r²SCAN run on LaMg2CuAu4 (space group No. 166) finished: R(450 nm) = 54 %, R(550 nm) = 66 %, R(633 nm) = 72 %, R(650 nm) = 73 %
r²SCAN run on ZrFe4Ga (space group No. 216) finished: R(450 nm) = 49 %, R(550 nm) = 57 %, R(633 nm) = 55 %, R(650 nm) = 54 %
r²SCAN run on HfNb3V8 (space group No. 156) finished: R(450 nm) = 61 %, R(550 nm) = 64 %, R(633 nm) = 63 %, R(650 nm) = 63 %
r²SCAN run on ZrNb2P (space group No. 63) finished: R(450 nm) = 51 %, R(550 nm) = 52 %, R(633 nm) = 54 %, R(650 nm) = 55 %
r²SCAN run on RhZn3 (space group No. 221) finished: R(450 nm) = 32 %, R(550 nm) = 40 %, R(633 nm) = 62 %, R(650 nm) = 65 %
r²SCAN run on Ca2Pt4InGa3 (space group No. 115) finished: R(450 nm) = 52 %, R(550 nm) = 70 %, R(633 nm) = 69 %, R(650 nm) = 69 %
r²SCAN run on PdVS2 (space group No. 166) finished: R(450 nm) = 38 %, R(550 nm) = 45 %, R(633 nm) = 49 %, R(650 nm) = 49 %
r²SCAN run on Nb2MnFe (space group No. 225) finished: R(450 nm) = 58 %, R(550 nm) = 63 %, R(633 nm) = 62 %, R(650 nm) = 61 %
r²SCAN run on Zn28In (space group No. 217) finished: R(450 nm) = 89 %, R(550 nm) = 86 %, R(633 nm) = 86 %, R(650 nm) = 86 %
r²SCAN run on HfSiSe (space group No. 129) finished: R(450 nm) = 38 %, R(550 nm) = 34 %, R(633 nm) = 32 %, R(650 nm) = 32 %
r²SCAN run on Y2NS (space group P63/mmc) finished: R(450 nm) = 22 %, R(550 nm) = 32 %, R(633 nm) = 34 %, R(650 nm) = 35 %
r²SCAN run on YRh4B (space group No. 191) finished: R(450 nm) = 62 %, R(550 nm) = 59 %, R(633 nm) = 63 %, R(650 nm) = 64 %